Computed values

MACE-MPA-0 (machine-learned potential) run on InAlSb2 (Cm), +2% uniaxial strain along [010], other dimensions held finished: strain energy Es = 2.266 meV/atom, σ_uniaxial (tensile > 0) = 1.344 GPa
GGA-PBE run on ordered Ge0.5Si2.5N4 (Pm, No. 6), biaxially strained by +1.5% in the (001) plane (remark: doubtful) finished: strain energy Es = 6.368 meV/atom
rigid-ion Morse (force field) run on BaSrZr2O6 (Amm2), +3.6% biaxial strain in the (001) plane (remark: doubtful) finished: strain energy Es = 36.10 meV/atom, mean in-plane stress σ∥ (positive = tensile) = 10.37 GPa
GGA-PBEsol run on Cu2CdMgO4 (Pm, No. 6), strained +1.2% in shear between [010] and [100] (remark: doubtful: the cell may not be fully relaxed) finished: strain energy Es = 0.069 meV/atom
PET-OMat-S (machine-learned potential) run on NiS (Fm-3m, No. 225), under uniaxial strain of +4.5% in the [111] direction finished: strain energy Es = 5.026 meV/atom, σ_uniaxial (tensile > 0) = 2.970 GPa
GGA-PBE run on AlGa2InO6 (Cm, No. 8), ε_biax = +1.5% in the (001) plane, all other strains zero finished: strain energy Es = 5.079 meV/atom, mean in-plane stress σ∥ (positive = tensile) = 4.924 GPa
GGA-PBEsol run on SnLi8O6 (R-3, No. 148), ε_biax = +2% in the (10-10) plane, all other strains zero finished: strain energy Es = 4.199 meV/atom, mean in-plane stress σ∥ (positive = tensile) = 4.357 GPa
optB88-vdW run on GaIn3Te2S2 (P3m1, No. 156), ε_biax = +1.5% in the (0001) plane, all other strains zero finished: strain energy Es = 3.537 meV/atom, mean in-plane stress σ∥ (positive = tensile) = 1.143 GPa